## MnPd2 [Pnma]
DFT (r2SCAN) results
compression modulus: 154 GPa

## SrAg(SO4)2 [P-1]
DFT (r2SCAN) results
compression modulus: 56 GPa

## ZrCo4Al8 [I4/mmm]
DFT (r2SCAN) results
compression modulus: 156 GPa

## Sc4BiSb3 [I4/mmm]
r²SCAN+rVV10 results
compression modulus: 71 GPa

## BiAl2S4 [P4/nnc]
DFT (r2SCAN) results
compression modulus: 25 GPa

## Y2Ni3Ga4Al [P-4m2]
DFT (r2SCAN) results
compression modulus: 114 GPa

## MgPtAu2O4 [P2/m]
DFT (r2SCAN) results
compression modulus: 154 GPa

## BaAlGeF [P4/nmm]
DFT (r2SCAN) results
compression modulus: 54 GPa

## C16H20Cl2FeMnN6O2 [P-1]
r²SCAN+rVV10 results
compression modulus: 16 GPa

## La3Mg3Ir2Au [P-62m]
DFT (r2SCAN) results
compression modulus: 77 GPa

## La8PtCu2 [C2/m]
DFT (r2SCAN) results
compression modulus: 42 GPa

## Zr4AlC2 [Cmcm]
DFT (r2SCAN) results
compression modulus: 152 GPa

## C6H6KLiO7 [P-1]
r²SCAN+rVV10 results
compression modulus: 30 GPa

## Bi2Hg3S2Cl8 [C2/m]
r²SCAN+rVV10 results
compression modulus: 33 GPa

## Y2MnSi2 [C2/m]
DFT (r2SCAN) results
compression modulus: 88 GPa

## Cr3Rh4Ir [I4/mmm]
DFT (r2SCAN) results
compression modulus: 216 GPa